Simulation summary

Formula  System  Theory  Remark  log10 of the rate constant of the barrier-crossing step at 25 °C, with k in s⁻¹  log10 of the rate constant of the barrier-crossing step at 250 °C, with k in s⁻¹  log10 of the rate constant of the barrier-crossing step at 600 °C, with k in s⁻¹
Si(100)-(2×1), with one F on each dimer atom  etch step (*Ge)SiF3 + *Ge-F → *Ge + *Ge + SiF4(g) (SiF4 leaving, with a neighbour's F; once the site has reacted with 2 F2; Ge in place of three of the site's Si neighbours), 1.18 nm² cell  transition-state theory on HSE06-D3(BJ)//r²SCAN+rVV10 with a ωB97M-V cluster correction  r2SCAN+rVV10 missed its lab check on barriers  2.0  6.7  9.2